Calculated properties

SnNi₂Co₂Ge (space group P3m1, #156) | DFT-PBEsol | density of states N(E) averaged over approximately EF ± 0.2 eV: 0.884 states/eV per atom | spin polarization near the Fermi level: -7.07 % | largest on-site spin moment: 0.128 μB
hcp Co (space group P6₃/mmc, #194) | DFT (LDA) | density of states N(E) averaged over approximately EF ± 0.2 eV: 0.912 states/eV per atom | mean Fermi velocity ⟨vF⟩: 3.354 10⁵ m/s | spin polarization near the Fermi level: -51.48 % | largest on-site spin moment: 1.581 μB; vs expt.: ordered moment 1.72 μB (for Co, 0 K, neutron diffraction)
ScErC₄ (space group Pmmm, #47) | DFT-r2SCAN | density of states N(E) averaged over approximately EF ± 0.2 eV: 0.428 states/eV per atom | spin polarization near the Fermi level: -43.54 % | largest on-site spin moment: 2.708 μB
Pt₂GeSi (space group Pmc2₁, #26), +0.8% uniaxial strain parallel to [100] | rVV10 | density of states N(E) averaged over approximately EF ± 0.2 eV: 0.237 states/eV per atom
FeCoPtNi (space group Pmmm) | optB88-vdW | density of states N(E) averaged over approximately EF ± 0.2 eV: 0.684 states/eV per atom | spin polarization near the Fermi level: -36.90 % | largest on-site spin moment: 2.821 μB
CuO (space group P4₂/mmc, #131), under biaxial strain of -1.5% in the (001) plane | vdW-DF-cx | density of states N(E) averaged over approximately EF ± 0.2 eV: 0.543 states/eV per atom | mean Fermi velocity ⟨vF⟩: 3.057 10⁵ m/s | energy relative to the unstrained structure: 2.768 meV/atom | direction-averaged in-plane stress σip (positive for tension): -2.944 GPa
Ag2CuAl (space group P4/mmm), at 4 GPa | DFT-PBE | density of states N(E) averaged over approximately EF ± 0.2 eV: 0.281 states/eV per atom | mean Fermi velocity ⟨vF⟩: 11.05 10⁵ m/s
TaHfC₂ (space group P4̄m2, #115), under biaxial strain of -2% in the (100) plane | DFT-PBE | density of states N(E) averaged over approximately EF ± 0.2 eV: 0.327 states/eV per atom | mean Fermi velocity ⟨vF⟩: 6.024 10⁵ m/s
Co₃Fe₅ (space group Im3̄m, #229), under biaxial strain of +3% in the (111) plane | DFT-PBEsol | density of states N(E) averaged over approximately EF ± 0.2 eV: 0.458 states/eV per atom | spin polarization near the Fermi level: -29.22 % | largest on-site spin moment: 2.694 μB | direction-averaged in-plane stress σip (positive for tension): 12.57 GPa
PbTaSe₂ (space group P6̄m2, #187), under an applied pressure of 1 GPa | revPBE | density of states N(E) averaged over approximately EF ± 0.2 eV: 0.438 states/eV per atom | mean Fermi velocity ⟨vF⟩: 5.019 10⁵ m/s
TiWGe2Si2 (space group C2) | RPBE | density of states N(E) averaged over approximately EF ± 0.2 eV: 0.349 states/eV per atom
Si4CSn3 (space group Pm), +0.8% uniaxial strain along [100] | DFT-PBEsol | density of states N(E) averaged over approximately EF ± 0.2 eV: 0.210 states/eV per atom | energy relative to the unstrained structure: 0.278 meV/atom | uniaxial stress (+ tensile, − compressive): 0.521 GPa
Ru₄GeSi₃ (space group Pm, #6), lattice fixed to that of Pt₄GeSi₃ | DFT-PBEsol | density of states N(E) averaged over approximately EF ± 0.2 eV: 0.950 states/eV per atom
HfCrNbN3 (space group Imm2), at 16 GPa | DFT-PBEsol | density of states N(E) averaged over approximately EF ± 0.2 eV: 0.418 states/eV per atom | spin polarization near the Fermi level: 0.92 % | largest on-site spin moment: 1.966 μB
MoReS4 (space group P-6m2) | DFT-PBE | density of states N(E) averaged over approximately EF ± 0.2 eV: 0.545 states/eV per atom | spin polarization near the Fermi level: 15.28 % | largest on-site spin moment: 0.347 μB
NbTaCN (space group P3m1, #156), under an applied pressure of 7.5 GPa | DFT-PBE | density of states N(E) averaged over approximately EF ± 0.2 eV: 0.388 states/eV per atom | mean Fermi velocity ⟨vF⟩: 4.638 10⁵ m/s
Cd₅SeTe₄ (space group I4/mmm, #139), +2% uniaxial deformation along [110], cell otherwise fixed | DFT (LDA) | density of states N(E) averaged over approximately EF ± 0.2 eV: 0.455 states/eV per atom
CsCl-type InLa | vdW-DF | density of states N(E) averaged over approximately EF ± 0.2 eV: 0.657 states/eV per atom | mean Fermi velocity ⟨vF⟩: 3.509 10⁵ m/s | GH: 19.55 GPa
YMnC (space group P4/nmm) | PW91 | density of states N(E) averaged over approximately EF ± 0.2 eV: 0.877 states/eV per atom
AgMo (space group R3̄m, #166), lattice fixed to that of MoCu | DFT-PBE | density of states N(E) averaged over approximately EF ± 0.2 eV: 0.651 states/eV per atom | mean Fermi velocity ⟨vF⟩: 6.702 10⁵ m/s
ScLaB₄C₄ (space group P4/m, #83) | DFT-PBEsol | density of states N(E) averaged over approximately EF ± 0.2 eV: 0.200 states/eV per atom
Pt3Rh (space group Cmmm) | DFT-PBEsol | density of states N(E) averaged over approximately EF ± 0.2 eV: 1.815 states/eV per atom
ZrTi4N5 (space group R-3m) | DFT-PBEsol | density of states N(E) averaged over approximately EF ± 0.2 eV: 0.404 states/eV per atom
Pb₂Si₃Ge₅ (space group I4̄m2, #119) | SCAN | density of states N(E) averaged over approximately EF ± 0.2 eV: 0.066 states/eV per atom